[PBEsol (partly with r2SCAN force constants) + T-matrix and Boltzmann transport] α-aluminium oxide, Co-for-Al substitution, defect conc. 1E20/cm3, q = -1, 3 unpaired e⁻, directional avg., excl. free-carrier scattering (remark: the same calculation in r2SCAN missed its lab check on dopants that give free carriers; the defect's scattering is probably a little low; leaves out scattering by the defect's spin or reorientation): phonon thermal conductivity at 300 K with defect-induced force-constant changes but no mass difference = 33.8 W/(m·K)
[PBE0-D3(BJ)//ωB97X-D3(BJ)] gas-phase dissociative ionization e⁻ + InCl3(PMe3) → InCl2(PMe3) + Cl⁺ + 2 e⁻ (remark: not checked against measurements): thermochemical threshold at 0 K = 16.96 eV